* IrPtCu2 (space group P4mm): r²SCAN phonon-limited resistivity at 300 K 17.4 μΩ cm